Simulation summary

compound, space group, case, theory, remark, result
F_O in amorphous In-Zn oxide (In:Zn = 1:2), -, "at an O site originally bonded to Zn at 1.95 Å, In at 2.15 Å, In at 2.23 Å, Zn at 2.46 Å, In at 2.48 Å", HISS, a learned potential made the glass; not checked against measurements; one site in one model; one of its charges may have a lower form, (-/+) thermodynamic transition level below the conduction band edge -1.51 eV
one Cl atom replacing one O atom in a-InGaZnO4 cooled at a rate of 270 K ps⁻¹, -, in place of an O atom that had two Ga neighbors at 1.82 and 1.84 Å and one In neighbor at 2.31 Å, HISS, a learned potential made the glass; not checked against measurements; one site in one model; one of its charges may have a lower form; may include the glass's own relaxation; includes a lasting rearrangement of the glass, (-/+) thermodynamic transition level below the conduction band edge 0.12 eV
hydrogen interstitial (H_i) in amorphous In-Sn oxide with In:Sn = 9:1, -, averaged across sites, HSE, a learned potential made the glass; not checked against measurements; the RPA puts such levels lower in energy, (+1/-1) transition level below the conduction band minimum (only hydride configurations counted for charge -1) -1.50 eV
N_O in amorphous Ga-Zn oxide (Ga:Zn = 5:1), -, averaged across sites, DD-PBE0, "a learned potential made the glass; not checked against measurements, and a related check on crystals missed", (-/+) thermodynamic transition level below the conduction band edge 2.13 eV; (-/+) thermodynamic transition level above the valence band edge 2.61 eV
H interstitial in amorphous In-Al-Zn-O (In:Al:Zn = 3:1:2), -, sample average, HISS, "a learned potential made the glass; not checked against measurements; some of its traps are shallow in r2SCAN, and may ionise in a larger cell", "energy of the conduction band minimum relative to the (+1/-1) transition level, between each charge state's most favourable site -0.28 eV"
an O vacancy in amorphous In-Sn oxide (In:Sn = 1:1), -, mean over sites, HSE06 (relaxed in HSE06), "a learned potential made the glass; not checked against measurements; the RPA puts such levels lower in energy; some of its traps are shallow in r2SCAN, and may ionise in a larger cell", "(0/2+) thermodynamic transition level below the conduction band edge -0.36 eV; depth of the ε(+2/0) transition level below the CBM, after any downhill hop at each charge -0.47 eV; +2/0 transition level below the conduction band, with both charges kept at one site -0.11 eV"
hydrogen interstitial (H_i) in amorphous In-Hf oxide with In:Hf = 5:1, -, independent structural model 3 with 155 atoms, HSE, a learned potential made the glass; not checked against measurements; the RPA puts such levels lower in energy, "(+1/-1) transition level below the conduction band minimum (most stable site for each charge state, hydride only for charge -1) -0.85 eV; energy of the conduction band minimum relative to the (+1/-1) transition level, between each charge state's most favourable site -0.70 eV"
N_O in amorphous In-Zn oxide (In:Zn = 5:1), -, "on a threefold-coordinated O site with In neighbors at 2.05, 2.09 and 2.09 Å in the pristine host", HISS, "a learned potential made the glass; not checked against measurements, and a related check on crystals missed; one site in one model; may include the glass's own relaxation; includes a lasting rearrangement of the glass", (-/+) thermodynamic transition level below the conduction band edge 0.83 eV; (-/+) thermodynamic transition level above the valence band edge 1.80 eV
H interstitial in amorphous In-Ga-Sn-O (In:Ga:Sn = 4:1:1), -, independent structural model 4 with 155 atoms, HISS, a learned potential made the glass; not checked against measurements, "(+1/-1) transition level below the conduction band minimum (most stable site for each charge state, hydride only for charge -1) -0.95 eV; energy of the conduction band minimum relative to the (+1/-1) transition level, between each charge state's most favourable site -0.80 eV"
oxygen vacancy in amorphous Al–Sn–Zn–O (Al:Sn:Zn = 1:2:4), -, averaged across sites, HISS, a learned potential made the glass; not checked against measurements, "(0/2+) thermodynamic transition level below the conduction band edge 0.60 eV; depth of the ε(+2/0) transition level below the CBM, after any downhill hop at each charge 0.47 eV; +2/0 transition level below the conduction band, with both charges kept at one site 0.67 eV"
interstitial O2 in amorphous Ga-Zn-O (Ga:Zn = 1:2), -, "at a void-edge site hosting molecular O2 (S = 1) at q = 0, one O coordinated to Zn at 2.49 Å and the other to no metal", HISS, "a learned potential made the glass; not checked against measurements, and a related check on crystals missed; one site in one model", (2-/0) thermodynamic transition level below the conduction band edge 1.00 eV; (-/0) thermodynamic transition level below the conduction band edge 1.05 eV; (2-/-) thermodynamic transition level below the conduction band edge 0.94 eV
oxygen vacancy in amorphous SnO2, -, averaged across sites, r²SCAN, "a learned potential made the glass; not checked against measurements; the RPA puts such levels lower in energy; some of its traps are shallow in r2SCAN, and may ionise in a larger cell; at some sites another trap is over 1 eV lower", "(0/2+) thermodynamic transition level below the conduction band edge -0.88 eV; depth of the ε(+2/0) transition level below the CBM, after any downhill hop at each charge -1.01 eV; +2/0 transition level below the conduction band, with both charges kept at one site -0.59 eV"
2H-molybdenum disulfide, No. 194, Ru_Mo, DD-RSH-CAM, less sure for a partly filled d or f shell; a lower state may be missing, (-/0) thermodynamic transition level below the conduction band edge 0.23 eV
F_O in amorphous Ga-Zn oxide (Ga:Zn = 2:1), -, in place of an O atom that had two Ga neighbors at 1.84 and 1.88 Å and one Zn neighbor at 1.96 Å, HSE06 (relaxed in HSE06), a learned potential made the glass; not checked against measurements; one site in one model; one of its charges may have a lower form; includes a lasting rearrangement of the glass, (-/+) thermodynamic transition level below the conduction band edge -0.43 eV
sinoite (disilicon dinitride oxide), -, Fe_i, DD-RSH-CAM, a lower state may be missing; less sure for a partly filled d or f shell; a charge may not be stable; the host's gap may be too wide; this method missed its lab check, (3-/2-) thermodynamic transition level below the conduction band edge 0.07 eV
H interstitial in amorphous In-Si-Zn-O (In:Si:Zn = 3:1:2), -, independent structural model 5 with 145 atoms, DD-PBE0, a learned potential made the glass; not checked against measurements, "(+1/-1) transition level below the conduction band minimum (most stable site for each charge state, hydride only for charge -1) -0.34 eV; energy of the conduction band minimum relative to the (+1/-1) transition level, between each charge state's most favourable site 0.04 eV"
alpha-arsenic telluride, -, "I_Te, 4i Wyckoff site, 3 As neighbours, mean distance 2.82 Å", HSE, "a lower state may be missing; spin-orbit coupling matters here, and is left out; this method missed its lab check", (-/+) thermodynamic transition level below the conduction band edge 0.30 eV
O interstitial in amorphous In-Ga-Zn-O (In:Ga:Zn = 4:2:3), -, "at a site where it rests at charge 0 as a peroxide ion, with O bonded to In at 2.14 Å, In at 2.25 Å, In at 2.34 Å, and O bonded to In at 2.15 Å", HISS, "a learned potential made the glass; not checked against measurements, and a related check on crystals missed; a single hole may be bound too weakly; one site in one model; includes a lasting rearrangement of the glass", (2-/-) thermodynamic transition level below the conduction band edge 1.48 eV; (2-/-) thermodynamic transition level above the valence band edge 1.66 eV
an O vacancy in amorphous In-Zn oxide (In:Zn = 1:1), -, mean over sites, DD-PBE0, "a learned potential made the glass; not checked against measurements; leaves out sites that trap nothing, so probably too deep for the whole film; some of its traps are shallow in r2SCAN, and may ionise in a larger cell", "(0/2+) thermodynamic transition level below the conduction band edge -0.01 eV; depth of the ε(+2/0) transition level below the CBM, after any downhill hop at each charge -0.16 eV"
O-site vacancy in 5:1 In:Ti amorphous oxide (cation atomic ratio), -, "avg. of 5 O sites, NN = 4 In", HSE, "a learned potential made the glass; not checked against measurements; the RPA puts such levels lower in energy; single trapped electrons weren't searched, and may be lower in hybrids; leaves out sites that trap nothing; some of its traps are shallow in r2SCAN, and may ionise in a larger cell", "(0/2+) thermodynamic transition level below the conduction band edge -0.37 eV; depth of the ε(+2/0) transition level below the CBM, after any downhill hop at each charge -0.49 eV"
oxygen interstitial (O_i) in amorphous In-Ga oxide with In:Ga = 1:5, -, "where at net charge 0 the defect is a peroxide dumbbell, its two O ends bound to Ga at 2.00/2.09 Å and 1.87/1.99 Å respectively", r²SCAN, "a learned potential made the glass; not checked against measurements, and a related check on crystals missed; the RPA puts such levels lower in energy; one site in one model; includes a lasting rearrangement of the glass", (2-/0) thermodynamic transition level below the conduction band edge 1.15 eV
H interstitial in amorphous In-Sn-Zn-O (In:Sn:Zn = 4:1:1), -, independent structural model 3 with 150 atoms, DD-PBE0, a learned potential made the glass; not checked against measurements, "(+1/-1) transition level below the conduction band minimum (most stable site for each charge state, hydride only for charge -1) -1.12 eV; energy of the conduction band minimum relative to the (+1/-1) transition level, between each charge state's most favourable site -0.82 eV"
1T-hafnium disulfide, -, Ta_i, HSE, "a lower state may be missing; spin-orbit coupling matters here, and is left out; a less sure level; may be too deep; less sure for a partly filled d or f shell; this method missed its lab check", (0/+) thermodynamic transition level below the conduction band edge 0.09 eV
Sb_B–H_ad complex in free-standing monolayer h-BN, -, -, HSE, the conduction band edge is a weakly bound state; such values missed their lab check, (0/+) thermodynamic transition level below the conduction band edge 4.07 eV; (-/0) thermodynamic transition level below the conduction band edge 1.22 eV